First-principles data

According to transition-state theory on rev-vdW-DF2//r2SCAN+rVV10 (no better than guessing on published processes), the initial uptake of tricarbonyl(trimethylenemethane)ruthenium with no inhibitor on Si(100)-(2×1), with one H on each dimer atom versus amorphous SiO2 with 4.1 OH per nm² (precursor at 10 Pa) (remark: this method missed its lab check on sticking probabilities; first steps on ideal surfaces, not a film's selectivity; one patch of a glass that a learned potential made; the limits are for a further step that takes 1 s or no time; the reference surface relaxed to a lower form; the slab has a lower form; this approach missed its lab check on selectivity; uptake on H-terminated Si is rough) has a lower limit of log₁₀[r_uptake(H-terminated Si)/r_uptake(SiO2)] at 350 °C of -5.4.